{"formula": "freestanding (111)-oriented Hf0.5Zr0.5O2 thin film 5 cation layers thick, cut from the ferroelectric orthorhombic Pca2_1 phase", "case": "polar direction c, Hf/Zr/Hf/Zr plane sequence, each surface loses 4 O and gains as many NH per 45 Å² cell", "xc": "r²SCAN+rVV10", "remark": "not checked against measurements", "mean bond length of N bound to 4 cations (inside the film) [Å]": 2.11, "mean Bader charge of N bound to 4 cations (inside the film) [e]": -1.66}